Formula  Symmetry  Case  Theory  Result
TiNb2Cd  P42/mmc  -  hybrid DFT (HSE06)  D(E) averaged from about 0.2 eV below to about 0.2 eV above EF 0.916 states/eV per atom
FeGe2F6  P-1  -  r2SCAN+rVV10  net magnetization 0.44 μ_B/atom
La4O3  I4/mmm  +0.5% biaxial strain in the (001) plane  SevenNet-0 (machine-learned potential)  elastic strain energy 0.546 meV per atom; half-trace of the in-plane stress tensor (compression negative) 0.861 GPa
Ni5MgAs  P4/mmm  -  SevenNet-0 (machine-learned potential)  formation energy from the elements -0.18 eV per atom